Computed values

r2SCAN with semicore states run on amorphous Ga-Zn oxide (Ga:Zn = 1:5), O atom (bonded to 4 Zn at 1.96 to 2.03 Å) (the higher in coupling of 2 such), defect-free, quenched sample 3 (remark: such values missed their lab check; a learned potential made the glass) finished: oxygen-17 quadrupolar coupling C_Q = 2.70 MHz
HSE06 on r2SCAN geometries run on amorphous In-Ga-O with In:Ga = 1:2, O atom (bonded to 3 Ga; 2.47 Å from the defect) at an O vacancy holding two H (charge +2; as one H on metal and a hydroxyl; the missing O was bonded to 2 Ga; nearest metals Ga at 1.8 Å, Ga at 2.0 Å, Ga at 2.7 Å, In at 3.3 Å and In at 3.5 Å) (remark: such values missed their lab check; a learned potential made the glass) finished: oxygen-17 quadrupolar coupling C_Q = 4.33 MHz
HSE06 on r2SCAN geometries run on amorphous In-Ga-Zn-O (In:Ga:Zn = 2:3:1), O atom (bonded to 1 In and 2 Ga; 3.48 Å from the defect) at an O vacancy (charge +2; the missing O was bonded to 2 Ga and 1 Zn; nearest metals Ga at 1.7 Å, Ga at 2.3 Å, Zn at 2.5 Å, Ga at 3.4 Å and Zn at 3.7 Å) (remark: such values missed their lab check; a learned potential made the glass; includes a lasting rearrangement of the glass) finished: oxygen-17 quadrupolar coupling C_Q = -4.26 MHz
HSE06 on r2SCAN geometries run on amorphous In-Ga-Zn oxide (In:Ga:Zn = 1:3:2), O atom (bonded to 3 Ga; 2.75 Å from the defect) at interstitial H (charge -1; as H on metal; nearest metals In at 1.9 Å, Ga at 1.9 Å, Zn at 2.0 Å, Ga at 3.1 Å and Ga at 3.3 Å) (remark: such values missed their lab check; a learned potential made the glass; usually not the lowest form at this charge) finished: oxygen-17 quadrupolar coupling C_Q = 6.05 MHz